First-principles data

According to LAK on r²SCAN geometries, an O atom (bonded to 2 In and 1 Zn; 3.18 Å from the defect) at interstitial H (charge +1; as a hydroxyl; nearest metals Zn at 2.3 Å, Ga at 2.5 Å, In at 2.6 Å, Zn at 2.8 Å and In at 2.9 Å) in low-density amorphous InGaZnO4 (5.53 g/cm³) (remark: such values missed their lab check; a learned potential made the glass) has a ¹⁷O QCC (C_Q) of 4.13 MHz.